Computed values

According to r2SCAN+rVV10, C8H3Br2NO2 in P-1 has an average Bader charge of C of 0.37 e, an average Bader charge of H of 0.27 e, an average Bader charge of O of -1.21 e, an average Bader charge of N of -1.33 e and an average Bader charge of Br of -0.01 e.
At the DFT-r2SCAN level, Y₄RhCu₂Zn in R3̄m shows a nearest-neighbour bond length d(Y–Rh) of 2.91 Å, a nearest-neighbour bond length d(Y–Cu) of 2.95 Å and a nearest-neighbour bond length d(Y–Zn) of 3.04 Å.
According to DFT-r2SCAN, La₂SF₄ in R3̄m has an effective mass of holes in the a–b plane of 1.3 m₀.
At the r2SCAN+rVV10 level, Cs₂Mg₃GeAs₄ in C222 shows an n-type DOS effective mass of 1.2 m₀, an electron effective density of states (Nc) at 300 K of 3.3e+19 cm⁻³, an energy distance from the lowest conduction band to the next of 0.99 eV, an effective mass of a hole (m*_h) of 1.1 m₀, a density of states effective mass of holes of 2.0 m₀ and a valence band effective density of states N_v at 300 K of 7e+19 cm⁻³.
At the DFT-r2SCAN level, W₄FeIr₅ in P4/mmm shows a cell volume per atom of 14.6 Å3/atom.
According to DFT-r2SCAN, Ta₃V₂Mo in Cmmm has a product of resistivity and electron mean free path along the least favourable axis of 21.2 ×10⁻¹⁶ Ω m².
According to DFT-r2SCAN, AgScCr₂O₈ in I4̄m2 has a ∂E_g/∂p of -47.3 meV/GPa, a calculated volumetric deformation potential of the energy gap of 5.16 eV, a calculated logarithmic volume derivative of the minimum direct bandgap of 5.16 eV and a B of 109 GPa.
At the DFT-r2SCAN level, SrLa₃In₂ in Pmm2 shows an In 5p orbital occupancy per atom of 2.5 and an indium 5p band centre (filled states only, Fermi level at zero) of -1.09 eV.
At the DFT-r2SCAN level, VNiRuGa in I4̄m2 shows a nearest-neighbour bond length d(Ni–Ga) of 2.58 Å, a nearest-neighbour bond length d(V–Ni) of 2.58 Å and a nearest-neighbour bond length d(V–Ru) of 2.58 Å.
According to DFT-r2SCAN, Tb₂Cu(SO₄)₂(TeO₃)₂ in P1̄ (remark: 4f levels left out; 4f moments left out) has a ∂E_g/∂p of 36.3 meV/GPa, a calculated volumetric deformation potential of the energy gap of -2.09 eV, a calculated logarithmic volume derivative of the minimum direct bandgap of -2.11 eV, a logarithmic volume derivative of the magnetic moment of -0.08 and a B of 57.7 GPa.
At the DFT-r2SCAN level, LaRuSn₃ in Pm3̄n shows a C_abs/V of a small sphere in water (400–700 nm) of 13 μm²/μm³ and a C_abs/V of a small sphere in water (700–1350 nm) of 3.4 μm²/μm³.
At the r2SCAN+U level, CoAl₂F₉ in C2/m shows a magnetic moment per atom of 0.00 Bohr magnetons per atom.